Simulation summary

compound; space group; method; remark; formation energy [eV atom⁻¹]
hexagonal HfMoNi6; P-6m2; PBEsol; -; -0.29
rhombohedral AlB4P5; R3m; LAK; doubtful: it includes the strain energy of another functional's geometry; -0.35